With GGA-PBEsol, we obtain for Mn2Fe3Ge3 [R-3m] (remark: doubtful) an energy of mixing from Mn5Ge3 and Fe5Ge3 in the Im-3m structure of -46.83 meV/atom, a shear modulus (Hill average) of 118.2 GPa, a Young's modulus (Hill average) of 302.0 GPa, a highest zone-centre vibration of the computed cell of 327.4 cm⁻¹, a Poisson's ratio (Hill average) of 0.278 and a longitudinal speed of sound in a polycrystal of 6.505 km/s. Calculations on a two-dimensional crystal of orthorhombic CuGeO3 [Pmma] (1L) with rVV10 (remark: not the ground state; doubtful: the gap is so narrow that the bands may be inverted) yield a hole mass (harmonic mean over directions) of 1.438 m_e. Calculations on a (11-20) film of LiSn3BiTe5 (about 9 Å thick (on the ordered crystal's own axes), with Pb for the outermost Sn) with HSE yield an electron affinity of 3.68 eV. With N12, we obtain for Sc3GeN(101) [P4/mbm] (7.1 Å thick film) a work function of 2.72 eV.